Calculated properties

We ran DFT (PBEsol) on the Ca-Hg-Ga compound Ca<sub>3</sub>Hg<sub>2</sub>Ga (P4/mmm) and found that its ρ is 6.543 g/cm^3, its avg. NN distance r<sub>NN</sub> is 3.180 Å, its a-axis lattice constant is 3.698 Å, its c-axis length is 10.97 Å and its average distance from the Hg site to its 8 nearest neighbors is 3.207 Å.
When zirconium rhodium indium germanide (Zr<sub>3</sub>RhIn<sub>3</sub>Ge<sub>2</sub>) (P-62m) is calculated with DFT (r2SCAN), the ρ is 8.183 g/cm^3, the avg. NN distance r<sub>NN</sub> is 2.767 Å, the a-axis lattice constant is 7.155 Å, the c-axis length is 3.966 Å and the average distance from the In site to its 12 nearest neighbors is 3.018 Å.
We ran DFT (r2SCAN) on lutetium tin carbide (Lu<sub>3</sub>SnC) (Pm-3m) and found that its ρ is 10.31 g/cm^3, its avg. NN distance r<sub>NN</sub> is 2.559 Å, its a-axis lattice constant is 4.726 Å and its average distance from the Lu site to its 2 nearest neighbors is 2.363 Å.
When GaAl<sub>5</sub>P<sub>3</sub>As<sub>3</sub> (Pmm2) is calculated with DFT (r2SCAN), the ρ is 3.344 g/cm^3, the avg. NN distance r<sub>NN</sub> is 2.396 Å, the a-axis lattice constant is 3.942 Å, the b lattice parameter is 11.83 Å, the c-axis length is 5.562 Å and the average distance from the As site to its 4 nearest neighbors is 2.442 Å.
When Y2InAlS6 (R3) is calculated with DFT (r2SCAN), the ρ is 3.799 g/cm^3, the avg. NN distance r<sub>NN</sub> is 2.517 Å, the a-axis lattice constant is 6.659 Å, the c-axis length is 17.48 Å and the average distance from the In site to its 6 nearest neighbors is 2.667 Å.
When rubidium indium phosphide (Rb<sub>3</sub>InP<sub>2</sub>) (Ibam) is calculated with DFT (r2SCAN), the ρ is 3.457 g/cm^3, the avg. NN distance r<sub>NN</sub> is 3.016 Å, the a-axis lattice constant is 8.010 Å, the b lattice parameter is 14.98 Å, the c-axis length is 6.939 Å and the mean distance between the Rb site and its first-shell neighbors is 3.648 Å.
We ran DFT (r2SCAN) on zinc actinium oxide (ZnAc<sub>2</sub>O<sub>4</sub>) (I4/mmm) and found that its ρ is 9.299 g/cm^3, its avg. NN distance r<sub>NN</sub> is 2.230 Å, its a-axis lattice constant is 3.955 Å, its c-axis length is 13.32 Å and its average distance from the Zn site to its 4 nearest neighbors is 1.978 Å.
We ran r²SCAN+D3(BJ) on PdGe2TeS4Se (P1) and found that its ρ is 5.062 g/cm^3, its avg. NN distance r<sub>NN</sub> is 2.413 Å, its a-axis lattice constant is 6.085 Å, its b lattice parameter is 6.087 Å, its c-axis length is 6.907 Å and its average distance from the Ge site to its 6 nearest neighbors is 2.486 Å.
When sodium cadmium lead oxide (Na<sub>2</sub>CdPbO<sub>4</sub>) (I-42m) is calculated with DFT (r2SCAN), the ρ is 5.399 g/cm^3, the avg. NN distance r<sub>NN</sub> is 2.145 Å, the a-axis lattice constant is 4.984 Å, the c-axis length is 10.64 Å and the average distance from the Na site to its 4 nearest neighbors is 2.280 Å.
We ran DFT (r2SCAN) on indium platinum silicide (InPt<sub>2</sub>Si<sub>2</sub>) (C2/m) and found that its ρ is 10.87 g/cm^3, its avg. NN distance r<sub>NN</sub> is 2.509 Å, its a-axis lattice constant is 5.635 Å, its b lattice parameter is 6.845 Å, its c-axis length is 4.819 Å and its lattice angle β of the conventional cell is 112.8 degrees.
When BeHgZn2Te4 (I-4) is calculated with DFT (r2SCAN), the ρ is 6.203 g/cm^3, the avg. NN distance r<sub>NN</sub> is 2.564 Å, the a-axis lattice constant is 6.105 Å, the c-axis length is 12.22 Å and the average distance from the Be site to its 4 nearest neighbors is 2.478 Å.
When the V-Ir-Pd compound VIrPd (P6<sub>3</sub>/mmc) is calculated with DFT (r2SCAN), the ρ is 13.78 g/cm^3, the avg. NN distance r<sub>NN</sub> is 2.533 Å, the a-axis lattice constant is 4.254 Å, the c-axis length is 5.375 Å and the average distance from the Pd site to its 11 nearest neighbors is 2.686 Å.
When TaW2N3 (P4/mmm) is calculated with DFT (PBEsol), the ρ is 13.95 g/cm^3, the avg. NN distance r<sub>NN</sub> is 2.055 Å, the a-axis lattice constant is 4.145 Å, the c-axis length is 4.091 Å and the average distance from the W site to its 4 nearest neighbors is 2.059 Å.
When ordered AlP<sub>0.5</sub>As<sub>0.375</sub>Sb<sub>0.125</sub> (P3m1) is calculated with DFT (r2SCAN), the ρ is 3.177 g/cm^3, the avg. NN distance r<sub>NN</sub> is 2.414 Å, the a-axis lattice constant is 3.976 Å, the c-axis length is 26.20 Å and the average distance from the Al site to its 4 nearest neighbors is 2.444 Å.
We ran DFT (r2SCAN) on Ru2Pt (P-62m) and found that its ρ is 15.62 g/cm^3, its avg. NN distance r<sub>NN</sub> is 2.680 Å, its a-axis lattice constant is 4.735 Å, its c-axis length is 4.351 Å and its average distance from the Pt site to its 12 nearest neighbors is 2.715 Å.
When CuAgHgSnS<sub>4</sub> (I-4) is calculated with DFT (r2SCAN), the ρ is 5.603 g/cm^3, the avg. NN distance r<sub>NN</sub> is 2.378 Å, the a-axis lattice constant is 5.737 Å, the c-axis length is 11.15 Å, the mean interatomic distance between copper and its 4 nearest neighbouring atoms is 2.290 Å and the mean interatomic distance between silver and its 4 nearest neighbouring atoms is 2.546 Å.
We ran DFT (r2SCAN) on In<sub>2</sub>BiSbS<sub>6</sub> (Pmn2<sub>1</sub>) and found that its ρ is 5.080 g/cm^3, its avg. NN distance r<sub>NN</sub> is 2.573 Å, its a-axis lattice constant is 3.892 Å, its b lattice parameter is 9.383 Å, its c-axis length is 13.48 Å and its mean interatomic distance between antimony and its 3 nearest neighbouring atoms is 2.561 Å.
We ran DFT (r2SCAN) on ordered Ba<sub>0.5</sub>Sr<sub>1.5</sub>CuO<sub>2</sub>Se (I4mm) and found that its ρ is 5.652 g/cm^3, its avg. NN distance r<sub>NN</sub> is 2.406 Å, its a-axis lattice constant is 5.571 Å, its c-axis length is 14.19 Å, its mean interatomic distance between barium and its 4 nearest neighbouring atoms is 2.726 Å and its mean interatomic distance between strontium and its 4 nearest neighbouring atoms is 2.584 Å.
We ran hybrid DFT (HSE06) on sodium copper gold carbide (Na<sub>3</sub>Cu<sub>2</sub>AuC<sub>6</sub>) (C2/m) and found that its ρ is 3.571 g/cm^3, its avg. NN distance r<sub>NN</sub> is 1.777 Å, its a-axis lattice constant is 11.43 Å, its b lattice parameter is 5.347 Å, its c-axis length is 7.341 Å and its lattice angle β of the conventional cell is 105.3 degrees.
We ran DFT (r2SCAN) on Sn3STe2 (Cm) and found that its ρ is 5.838 g/cm^3, its avg. NN distance r<sub>NN</sub> is 2.874 Å, its a-axis lattice constant is 7.914 Å, its b lattice parameter is 4.369 Å, its c-axis length is 10.59 Å and its lattice angle β of the conventional cell is 91.51 degrees.
We ran DFT (r2SCAN) on the Ag-Cu compound AgCu (Pm-3m) and found that its ρ is 9.884 g/cm^3, its avg. NN distance r<sub>NN</sub> is 2.655 Å, its a-axis lattice constant is 3.065 Å and its average distance from the Ag site to its 8 nearest neighbors is 2.655 Å. In the lab, AgCu (amorphous) shows a density of 9.75 g/cm³ (metallic glass).
We ran DFT (r2SCAN) on BeZnGeSiAs<sub>4</sub> (I-4) and found that its ρ is 4.772 g/cm^3, its avg. NN distance r<sub>NN</sub> is 2.330 Å, its a-axis lattice constant is 5.495 Å, its c-axis length is 10.94 Å and its average distance from the Zn site to its 4 nearest neighbors is 2.423 Å.
When Cd2SnSiSb4 (I-4) is calculated with DFT (r2SCAN), the ρ is 5.465 g/cm^3, the avg. NN distance r<sub>NN</sub> is 2.685 Å, the a-axis lattice constant is 6.453 Å, the c-axis length is 12.53 Å and the average distance from the Sb site to its 4 nearest neighbors is 2.771 Å.
We ran DFT (r2SCAN) on Cu<sub>2</sub>CdSnSTe<sub>3</sub> (Cm) and found that its ρ is 5.780 g/cm^3, its avg. NN distance r<sub>NN</sub> is 2.471 Å, its a-axis lattice constant is 8.594 Å, its b lattice parameter is 8.616 Å, its c-axis length is 7.340 Å and its lattice angle β of the conventional cell is 125.2 degrees.